r²SCAN+rVV10 run on Sr5Bi2Sb2 (space group Cmce) finished: volume = 36 Å³ per atom
r²SCAN run on Na2Tl5Ag3Mg2Hg2S14 (space group C2/m) finished: volume = 21 Å³ per atom
r²SCAN run on strontium rhodium oxide (SrRh3O6) (space group Pnma) finished: volume = 12 Å³ per atom
r²SCAN run on platinum gold gallium silicide (PtAuGaSi) (space group Pmn2_1) finished: volume = 16 Å³ per atom
r²SCAN+rVV10 run on iron tin selenide (Fe8SnSe18) (space group P2_1/c) finished: volume = 17 Å³ per atom
r²SCAN run on intermetallic Y3Ni25 (space group P-3m1) finished: volume = 12 Å³ per atom
r²SCAN+D4 run on Sc6NbTe7I7 (space group R32) finished: volume = 35 Å³ per atom
r²SCAN+rVV10 run on GdAgHg2Cd12S16 (space group I-42m) finished: volume = 25 Å³ per atom
optB86b-vdW run on Si2Se3 (space group R-3) finished: volume = 26 Å³ per atom
r²SCAN run on titanium vanadium germanide (Ti3V2Ge3) (space group P6_3/mcm) finished: volume = 15 Å³ per atom
r²SCAN run on NiZn10Si9P20 (space group I-4) finished: volume = 19 Å³ per atom
r²SCAN run on LiTeOF5 (space group C2/m) finished: volume = 17 Å³ per atom
r²SCAN+rVV10 run on CdGe3Se4 (space group R3m) finished: volume = 23 Å³ per atom
r²SCAN run on MgAl2GeN4 (space group I-42m) finished: volume = 11 Å³ per atom
r²SCAN run on gadolinium titanium niobium oxide (GdTiNbO6) (space group P2_1/c) finished: volume = 13 Å³ per atom
r²SCAN run on intermetallic LuTa3ReOs3 (space group R-3m) finished: volume = 16 Å³ per atom